Calculated properties

## AlGaP2 (P-4m2)
PBEsol+D3(BJ) results
maximum zone-centre vibrational frequency of the computational cell: 450.2 cm^-1
mixing energy relative to GaP and AlP in the F4̄3m structure: 4.392 meV per atom

## Al3BN4 (P-43m)
DFT-r2SCAN results
maximum zone-centre vibrational frequency of the computational cell: 785.9 cm^-1
mixing energy relative to BN and AlN in the F4̄3m structure: 227.5 meV per atom

## VNbSe₅ (P2/m, no. 10)
PET-MAD-S 1.6 (machine-learned potential) results
maximum zone-centre vibrational frequency of the computational cell: 353.7 cm^-1

## Tl₂Ga₂TeSe₃ (Fmm2, no. 42)
SevenNet-l3i5 (machine-learned potential) results
maximum zone-centre vibrational frequency of the computational cell: 244.6 cm^-1
mixing energy relative to TlGaTe₂ and TlGaSe₂ in the I4/mcm structure: 2.999 meV per atom

## ordered In₀.₂₅Ga₀.₇₅Te (I4̄2m, no. 121)
DFT-PBEsol results
maximum zone-centre vibrational frequency of the computational cell: 203.1 cm^-1

## AgAuAs₂O₆ (C2/c, no. 15)
DFT-PBE results
maximum zone-centre vibrational frequency of the computational cell: 918.2 cm^-1

## B₆C₃SeS₂, nanosheet
SevenNet-l3i5 (machine-learned potential) results
maximum zone-centre vibrational frequency of the computational cell: 875.7 cm^-1

## La₂S₂Te (Fmmm, no. 69)
DFT-PBEsol results
maximum zone-centre vibrational frequency of the computational cell: 340.1 cm^-1

## Ga₃B₃As₂N₄ (Cm, no. 8)
DFT-PBEsol results
maximum zone-centre vibrational frequency of the computational cell: 925.6 cm^-1

## Ag4Br3Cl (Pm-3m)
DFT-PBE results
maximum zone-centre vibrational frequency of the computational cell: 126.7 cm^-1
mixing energy relative to AgCl and AgBr in the Fm3̄m structure: 3.178 meV per atom

## ScGaN2 (C2/m)
DFT-PBE results
maximum zone-centre vibrational frequency of the computational cell: 644.0 cm^-1

## Zr₂TiSe₆, nanosheet
RPBE results
maximum zone-centre vibrational frequency of the computational cell: 257.7 cm^-1

## Ba₃SrH₆N₂Se₁₂ (P6̄, no. 174)
DFT-PBE results
maximum zone-centre vibrational frequency of the computational cell: 2259 cm^-1

## ordered Ga₀.₅Al₀.₅N (R3̄m, no. 166)
DFT-PBEsol results
maximum zone-centre vibrational frequency of the computational cell: 684.5 cm^-1

## B₄SbP₃ (P4̄3m, no. 215)
DFT-PBEsol results
maximum zone-centre vibrational frequency of the computational cell: 787.8 cm^-1
mixing energy relative to BP and BSb in the F4̄3m structure: 115.0 meV per atom

## Bi₃SbO₄Br₄, nanosheet
PET-OMat-S (machine-learned potential) results
maximum zone-centre vibrational frequency of the computational cell: 502.4 cm^-1